Calculated properties

According to PBE, orthorhombic ordered Ta0.25Nb0.75P [Pmm2] has an E_f of -1.0 eV atom⁻¹.